YB3O6 (P-6m2) was studied in r²SCAN, where its average volume per atom equals 15.8 A^3/atom.
Within r²SCAN+rVV10, Ca2Ag2Sn2Te5 (P-3m1) is found to have an enthalpy of formation of -0.79 eV/atom.
CaZnPCl (P63mc) was studied in r²SCAN+rVV10, where its average volume per atom equals 22.2 A^3/atom.
KNa2Zn2Sb4 (P4/nmm) was studied in r²SCAN, where its average volume per atom equals 27.4 A^3/atom.
Ba2SeCl2 (P-4m2) was studied in r²SCAN+rVV10 (remark: without LO-TO splitting), where its ω_max(Γ) equals 181 cm⁻¹.
Within r²SCAN+rVV10, RbHTe (Pmc21) is found to have an enthalpy of formation of -0.65 eV/atom.
Within r²SCAN, K2PdH3 (Immm) is found to have an average volume per atom of 16.9 A^3/atom.
Ba3SbF4 (Pbam) was studied in r²SCAN+rVV10, where its D_calc equals 5.17 g/cm^3, its E_hull (compound itself excluded from the hull) equals 12 meV per atom and its cohesive energy of the solid equals 5.09 eV/atom.
Within r²SCAN, of the electrons alone, PbS (Pnma) is found to have a birefringence Δn of 0.406 and an index of refraction of 3.399. In the lab, PbS (Fm-3m) shows a refractive index of 4.17 (extrapolated to infinite wavelength).
NiAlSi2P4 (I-42m) was studied in r²SCAN, where its D_calc equals 3.08 g/cm^3, its E_hull (compound itself excluded from the hull) equals 62 meV per atom, its cohesive energy of the solid equals 4.26 eV/atom and its electronic DOS g(E_F) equals 0.43 per eV per atom.
Within r²SCAN, from the optical spectrum, MnP-type PtGe (Pnma) is found to have a conduction-electron plasma energy of 4.54 eV.
TlIn2Bi2 (P-3m1) was studied in GGA-PBEsol, where its electron-phonon-coupling-weighted log-average phonon energy equals 3.7 meV, its London penetration depth λ_L in the clean limit equals 61 nm, its coherence length ξ of the defect-free superconductor equals 488 nm, its superconducting gap anisotropy on the Fermi surface equals 33 % and its λ_ep⟨(ħω)²⟩ equals 29 meV².